Simulation summary

Task: estimate the PET-OMAD-S (machine-learned potential) result for PdAuSn8 (space group C222).
Answer: average volume per atom 24.1 Å^3/atom

Q: What does LDA give for HfTiSi2 (space group Cmmm)?
A: The average volume per atom is 15.2 Å^3/atom.